| formula | symmetry | case | theory | remark | isotropic hyperfine interaction with the oxygen-17 nucleus [MHz] | ¹⁷O anisotropic hfi parameter (A∥ − a)/2 [MHz] |
|---|---|---|---|---|---|---|
| polar orthorhombic HfO2 | Pca2_1, no. 29 | Si(Hf)-Ti(Hf) associate, charge -3, spin 3/2, about C1 symmetry, nucleus: O with 1 Si at 1.67 Å, 1 Hf at 2.11 Å and 1 Ti at 2.20 Å, 2.2 Å from the atom with the most spin | r²SCAN on HSE06 geometries | a state with opposed spins is lower; the ground state is unsure; the electron may be partly the host's own; in a test radical the isotropic part was over 25% off the all-electron value | -15.6 | -2.86 |